First-principles data

We ran DFT (r2SCAN) on an O atom (bonded to 3 Ga; 2.98 Å from the defect) at an O vacancy (charge +2; the missing O was bonded to 1 Ga and 3 Zn; nearest metals Zn at 2.3 Å, Zn at 2.4 Å, Zn at 2.7 Å, Ga at 3.0 Å and Ga at 3.5 Å) in non-crystalline Ga-Zn oxide of metal composition Ga:Zn = 1:2 (remark: not checked against measurements; a learned potential made the glass; without the cell's charged background, about 0.2 eV higher per unit of positive charge; with the core hole its sign may differ) and found that its initial-state O 1s core-level shift (CLS) from the mean O binding energy in the defect-free film is 1.07 eV and its initial-state O 1s core-level shift (CLS) from the same atom's binding energy in the pristine structure is 0.20 eV.
When an O atom (bonded to 2 In and 1 Zn; 1.97 Å from the defect) at interstitial H (charge +1; as a hydroxyl; nearest metals Zn at 2.5 Å, In at 2.6 Å, In at 2.6 Å, In at 3.3 Å and Zn at 3.4 Å) in In-Ga-Zn oxide (amorphous, 4:1:1 metal atomic ratio) is calculated with DFT (r2SCAN) (remark: not checked against measurements; a learned potential made the glass; without the cell's charged background, about 0.2 eV higher per unit of positive charge; with the core hole its sign may differ), the initial-state O 1s core-level shift (CLS) from the mean O binding energy in the defect-free film is 0.06 eV and the initial-state O 1s core-level shift (CLS) from the same atom's binding energy in the pristine structure is 0.08 eV.
When an O atom (bonded to 2 Ga and 1 Zn; 3.22 Å from the defect) at an O vacancy holding one H (charge -1; as H on metal; the missing O was bonded to 1 In and 2 Ga; nearest metals Ga at 1.9 Å, Ga at 1.9 Å, Zn at 3.0 Å, Ga at 3.1 Å and Ga at 3.2 Å) in In-Ga-Zn oxide (amorphous, 1:2:1 metal atomic ratio) is calculated with DFT (r2SCAN) (remark: not checked against measurements; a learned potential made the glass; it may ionize in a larger cell; metals trap two of the electrons, and in HSE06 such forms are almost never as stable as charge +1; includes a lasting rearrangement of the glass; without the cell's charged background, about 0.2 eV higher per unit of positive charge; with the core hole its sign may differ), the initial-state O 1s core-level shift (CLS) from the mean O binding energy in the defect-free film is 0.34 eV and the initial-state O 1s core-level shift (CLS) from the same atom's binding energy in the pristine structure is -0.14 eV.
We ran DFT (r2SCAN) on an O atom (bonded to 2 Ga and 1 Zn; 3.58 Å from the defect) at interstitial H (charge +1; as a hydroxyl; nearest metals Ga at 2.3 Å, Zn at 2.6 Å, Zn at 2.6 Å, Ga at 3.0 Å and Zn at 3.3 Å) in non-crystalline Ga-Zn oxide of metal composition Ga:Zn = 2:1 (remark: not checked against measurements; a learned potential made the glass; without the cell's charged background, about 0.2 eV higher per unit of positive charge; with the core hole its sign may differ) and found that its initial-state O 1s core-level shift (CLS) from the mean O binding energy in the defect-free film is -0.21 eV and its initial-state O 1s core-level shift (CLS) from the same atom's binding energy in the pristine structure is 0.03 eV.
When an O atom (bonded to 1 Ga and 3 Zn; 2.60 Å from the defect) at interstitial H (charge -1; as H on metal; nearest metals Zn at 1.7 Å, Ga at 1.8 Å, Zn at 2.2 Å, Zn at 3.0 Å and Zn at 3.1 Å) in amorphous Ga-Zn oxide (Ga:Zn = 1:5) is calculated with DFT (r2SCAN) (remark: not checked against measurements; a learned potential made the glass; usually not the lowest form at this charge; without the cell's charged background, about 0.2 eV higher per unit of positive charge; with the core hole its sign may differ), the initial-state O 1s core-level shift (CLS) from the mean O binding energy in the defect-free film is -0.70 eV and the initial-state O 1s core-level shift (CLS) from the same atom's binding energy in the pristine structure is -0.25 eV.
We ran DFT (r2SCAN) on an O atom (bonded to 1 In and 2 Ga; 3.54 Å from the defect) at an O vacancy holding one H (charge -1; as H on metal; the missing O was bonded to 1 In and 2 Ga; nearest metals Ga at 1.4 Å, Ga at 1.6 Å, In at 2.4 Å, Ga at 2.9 Å and Ga at 3.4 Å) in non-crystalline In-Ga oxide of metal composition In:Ga = 1:5 (remark: not checked against measurements; a learned potential made the glass; metals trap two of the electrons, and in HSE06 such forms are almost never as stable as charge +1; without the cell's charged background, about 0.2 eV higher per unit of positive charge; with the core hole its sign may differ) and found that its initial-state O 1s core-level shift (CLS) from the mean O binding energy in the defect-free film is 0.04 eV and its initial-state O 1s core-level shift (CLS) from the same atom's binding energy in the pristine structure is 0.32 eV.
When an O atom (bonded to 2 In, 1 Ga and 1 Zn; 2.95 Å from the defect) at interstitial H (charge -1; as H on metal; nearest metals Zn at 1.6 Å, In at 2.0 Å, In at 2.7 Å, Ga at 3.1 Å and In at 3.4 Å) in In-Ga-Zn oxide (amorphous, 3:1:1 metal atomic ratio) is calculated with DFT (r2SCAN) (remark: not checked against measurements; a learned potential made the glass; usually not the lowest form at this charge; without the cell's charged background, about 0.2 eV higher per unit of positive charge; with the core hole its sign may differ), the initial-state O 1s core-level shift (CLS) from the mean O binding energy in the defect-free film is 0.22 eV and the initial-state O 1s core-level shift (CLS) from the same atom's binding energy in the pristine structure is -0.07 eV.
We ran DFT (r2SCAN) on an O atom (bonded to 2 In and 1 Ga; 3.02 Å from the defect) at an O vacancy holding two H (charge +2; as one H on metal and a hydroxyl; the missing O was bonded to 2 In and 1 Ga; nearest metals Ga at 1.8 Å, In at 2.3 Å, In at 2.9 Å, In at 3.7 Å and Ga at 3.7 Å) in non-crystalline In-Ga oxide of metal composition In:Ga = 1:1 (remark: not checked against measurements; a learned potential made the glass; without the cell's charged background, about 0.2 eV higher per unit of positive charge; with the core hole its sign may differ) and found that its initial-state O 1s core-level shift (CLS) from the mean O binding energy in the defect-free film is -0.19 eV and its initial-state O 1s core-level shift (CLS) from the same atom's binding energy in the pristine structure is 0.10 eV.
We ran DFT (r2SCAN) on an O atom (of a hydroxyl; neighbours Zn at 2.14 Å (which has 5 O), In at 2.18 Å (5 O), In at 2.36 Å (6 O), In at 2.50 Å (6 O); H at 0.978 Å; 0.98 Å from the defect) at interstitial H (charge +1; as a hydroxyl; nearest metals In at 2.3 Å, In at 2.5 Å, In at 2.6 Å, Zn at 2.7 Å and In at 2.8 Å) in amorphous In-Ga-Zn oxide (In:Ga:Zn = 3:2:1) (remark: not checked against measurements; a learned potential made the glass; without the cell's charged background, about 0.2 eV higher per unit of positive charge; with the core hole its sign may differ) and found that its initial-state O 1s core-level shift (CLS) from the mean O binding energy in the defect-free film is 0.54 eV and its initial-state O 1s core-level shift (CLS) from the same atom's binding energy in the pristine structure is 1.28 eV.
We ran DFT (r2SCAN) on an O atom (bonded to 4 In; to 4 In and 1 Ga without the defect; 2.66 Å from the defect) at an O vacancy (charge +2; the missing O was bonded to 4 In; nearest metals In at 1.8 Å, In at 2.3 Å, In at 2.5 Å, In at 2.8 Å and Ga at 3.5 Å) in non-crystalline In-Ga oxide of metal composition In:Ga = 2:1 (remark: not checked against measurements; a learned potential made the glass; includes a lasting rearrangement of the glass; without the cell's charged background, about 0.2 eV higher per unit of positive charge; with the core hole its sign may differ) and found that its initial-state O 1s core-level shift (CLS) from the mean O binding energy in the defect-free film is 0.10 eV and its initial-state O 1s core-level shift (CLS) from the same atom's binding energy in the pristine structure is 0.53 eV.
We ran DFT (r2SCAN) on an O atom (bonded to 1 In and 2 Ga; 3.73 Å from the defect) at interstitial H (charge +1; as a hydroxyl; nearest metals Ga at 2.4 Å, Ga at 2.5 Å, Ga at 2.9 Å, Ga at 2.9 Å and In at 3.4 Å) in In-Ga-Zn oxide (amorphous, 2:3:1 metal atomic ratio) (remark: not checked against measurements; a learned potential made the glass; without the cell's charged background, about 0.2 eV higher per unit of positive charge; with the core hole its sign may differ) and found that its initial-state O 1s core-level shift (CLS) from the mean O binding energy in the defect-free film is -0.07 eV and its initial-state O 1s core-level shift (CLS) from the same atom's binding energy in the pristine structure is 0.25 eV.
When an O atom (bonded to 1 In, 1 Ga and 2 Zn; 3.31 Å from the defect) at an O vacancy holding one H (charge -1; as H on metal; the missing O was bonded to 1 In, 1 Ga and 2 Zn; nearest metals Zn at 1.5 Å, Ga at 1.7 Å, Zn at 2.0 Å, In at 2.6 Å and Ga at 3.5 Å) in In-Ga-Zn oxide (amorphous, 1:3:6 metal atomic ratio) is calculated with DFT (r2SCAN) (remark: not checked against measurements; a learned potential made the glass; metals trap two of the electrons, and in HSE06 such forms are almost never as stable as charge +1; without the cell's charged background, about 0.2 eV higher per unit of positive charge; with the core hole its sign may differ), the initial-state O 1s core-level shift (CLS) from the mean O binding energy in the defect-free film is 0.42 eV and the initial-state O 1s core-level shift (CLS) from the same atom's binding energy in the pristine structure is -0.10 eV.
When an O atom (bonded to 2 Ga and 1 Zn; 2.71 Å from the defect) at an O vacancy holding one H (charge -1; as H on metal; the missing O was bonded to 1 Ga and 3 Zn; nearest metals Zn at 1.7 Å, Zn at 1.9 Å, Ga at 2.2 Å, Zn at 2.6 Å and Ga at 3.2 Å) in amorphous Ga-Zn oxide (Ga:Zn = 1:1) is calculated with DFT (r2SCAN) (remark: not checked against measurements; a learned potential made the glass; metals trap two of the electrons; without the cell's charged background, about 0.2 eV higher per unit of positive charge; with the core hole its sign may differ), the initial-state O 1s core-level shift (CLS) from the mean O binding energy in the defect-free film is -0.07 eV and the initial-state O 1s core-level shift (CLS) from the same atom's binding energy in the pristine structure is -0.26 eV.
When an O atom (bonded to 4 In; 3.66 Å from the defect) at an O vacancy (charge +2; the missing O was bonded to 4 In; nearest metals In at 2.3 Å, In at 2.5 Å, In at 2.5 Å, In at 3.1 Å and In at 3.6 Å) in amorphous In-Ga-Zn oxide (In:Ga:Zn = 10:1:1) is calculated with DFT (r2SCAN) (remark: not checked against measurements; a learned potential made the glass; without the cell's charged background, about 0.2 eV higher per unit of positive charge; with the core hole its sign may differ), the initial-state O 1s core-level shift (CLS) from the mean O binding energy in the defect-free film is 0.23 eV and the initial-state O 1s core-level shift (CLS) from the same atom's binding energy in the pristine structure is 0.17 eV.
We ran DFT (r2SCAN) on an O atom (bonded to 4 In; 3.10 Å from the defect) at an O vacancy (charge +2; the missing O was bonded to 3 In; nearest metals In at 2.2 Å, In at 2.3 Å, In at 2.4 Å, Ga at 3.6 Å and Ga at 3.8 Å) in non-crystalline In-Ga oxide of metal composition In:Ga = 3:1 (remark: not checked against measurements; a learned potential made the glass; includes a lasting rearrangement of the glass; without the cell's charged background, about 0.2 eV higher per unit of positive charge; with the core hole its sign may differ) and found that its initial-state O 1s core-level shift (CLS) from the mean O binding energy in the defect-free film is 0.64 eV and its initial-state O 1s core-level shift (CLS) from the same atom's binding energy in the pristine structure is 0.27 eV.
When an O atom (neighbours Ga at 1.84 Å (which has 4 O), Zn at 1.93 Å (4 O), Zn at 2.04 Å (4 O); 2.97 Å from the defect) at an O vacancy holding one H (charge -1; as H on metal; the missing O was bonded to 1 Ga and 3 Zn; nearest metals Zn at 1.6 Å, Zn at 1.8 Å, Ga at 1.9 Å, Zn at 2.0 Å and In at 3.4 Å) in non-crystalline InGaZnO$_4$ is calculated with DFT (r2SCAN) (remark: not checked against measurements; a learned potential made the glass; metals trap two of the electrons, and in HSE06 such forms are almost never as stable as charge +1; without the cell's charged background, about 0.2 eV higher per unit of positive charge; with the core hole its sign may differ), the initial-state O 1s core-level shift (CLS) from the mean O binding energy in the defect-free film is -0.28 eV and the initial-state O 1s core-level shift (CLS) from the same atom's binding energy in the pristine structure is -0.45 eV.